Simulation summary

crystal	space group	method	result
Mg4Ga2O7	P63/mmc	MACE-MPA-0 (machine-learned potential)	mean atomic volume 12 Å^3/atom
Cd2ZnSTe2	Imm2, #44	GLLB-SC	calculated energy band gap 1.5 eV